Computed values

According to r2SCAN meta-GGA, the 119Sn Mössbauer spectrum of Na2PuSnS4 (P2/m) has an isomer shift against CaSnO3 or SnO2 (Sn) of 2.90 mm/s, a quadrupole splitting (Sn) of -0.12 mm/s, a field gradient Vzz (Sn) of 1.43 ×10²¹ V/m² and a field gradient's asymmetry (Sn) of 0.26. According to r2SCAN meta-GGA, the 119Sn Mössbauer spectrum of La5ZnSn3 (P6_3/mcm) has an isomer shift against CaSnO3 or SnO2 (Sn) of 1.91 mm/s, a quadrupole splitting (Sn) of 0.60 mm/s, a field gradient Vzz (Sn) of -6.78 ×10²¹ V/m² and a field gradient's asymmetry (Sn) of 0.66. According to r2SCAN meta-GGA, the 119Sn Mössbauer spectrum of Zn2In2Sn (P2/m) has an isomer shift against CaSnO3 or SnO2 (Sn) of 2.56 mm/s, a quadrupole splitting (Sn) of 1.32 mm/s, a field gradient Vzz (Sn) of -15.5 ×10²¹ V/m² and a field gradient's asymmetry (Sn) of 0.38. According to r2SCAN meta-GGA, the 119Sn Mössbauer spectrum of Au8AlSn2 (C2/m) has an isomer shift against CaSnO3 or SnO2 (Sn) of 2.27 mm/s, a quadrupole splitting (Sn) of -0.60 mm/s, a field gradient Vzz (Sn) of 7.17 ×10²¹ V/m² and a field gradient's asymmetry (Sn) of 0.23. At the r2SCAN meta-GGA level, the 119Sn Mössbauer spectrum of FeCo2SnN (P4/mmm) shows an isomer shift against CaSnO3 or SnO2 (Sn) of 1.41 mm/s, a quadrupole splitting (Sn) of -0.19 mm/s, a field gradient Vzz (Sn) of 2.32 ×10²¹ V/m² and a field gradient's asymmetry (Sn) of 0.00. According to r2SCAN meta-GGA, the 119Sn Mössbauer spectrum of In3Ga7Sn2 (P2/m) has an isomer shift against CaSnO3 or SnO2 (Sn) of 2.59 mm/s, a quadrupole splitting (Sn) of 0.31 mm/s, a field gradient Vzz (Sn) of -3.70 ×10²¹ V/m² and a field gradient's asymmetry (Sn) of 0.37. At the r2SCAN meta-GGA level, the 119Sn Mössbauer spectrum of TaSn (P213) shows an isomer shift against CaSnO3 or SnO2 (Sn) of 1.66 mm/s, a quadrupole splitting (Sn) of 0.98 mm/s, a field gradient Vzz (Sn) of -11.9 ×10²¹ V/m² and a field gradient's asymmetry (Sn) of 0.00. According to r2SCAN+rVV10, the 119Sn Mössbauer spectrum of C8H24Cl2S2Sb2Sn (P2_1/c) has an isomer shift against CaSnO3 or SnO2 (Sn) of 1.56 mm/s, a quadrupole splitting (Sn) of 4.17 mm/s, a field gradient Vzz (Sn) of -50.1 ×10²¹ V/m² and a field gradient's asymmetry (Sn) of 0.15. According to r2SCAN meta-GGA, the 119Sn Mössbauer spectrum of Ba3Sn2Ge2 (Immm) has an isomer shift against CaSnO3 or SnO2 (Sn) of 2.07 mm/s, a quadrupole splitting (Sn) of 1.70 mm/s, a field gradient Vzz (Sn) of -19.9 ×10²¹ V/m² and a field gradient's asymmetry (Sn) of 0.43. At the r2SCAN+rVV10 level, the 119Sn Mössbauer spectrum of YAuSnTe3 (Cmcm) shows an isomer shift against CaSnO3 or SnO2 (Sn) of 3.69 mm/s, a quadrupole splitting (Sn) of -0.38 mm/s, a field gradient Vzz (Sn) of 4.46 ×10²¹ V/m² and a field gradient's asymmetry (Sn) of 0.37. According to r2SCAN+rVV10, the 119Sn Mössbauer spectrum of K2SnBr6 (P4/mnc) has an isomer shift against CaSnO3 or SnO2 (Sn) of 1.05 mm/s, a quadrupole splitting (Sn) of -0.16 mm/s, a field gradient Vzz (Sn) of 1.98 ×10²¹ V/m² and a field gradient's asymmetry (Sn) of 0.00. At the r2SCAN meta-GGA level, the 119Sn Mössbauer spectrum of BaAg5Sn2 (Immm) shows an isomer shift against CaSnO3 or SnO2 (Sn) of 1.99 mm/s, a quadrupole splitting (Sn) of 0.77 mm/s, a field gradient Vzz (Sn) of -9.32 ×10²¹ V/m² and a field gradient's asymmetry (Sn) of 0.03.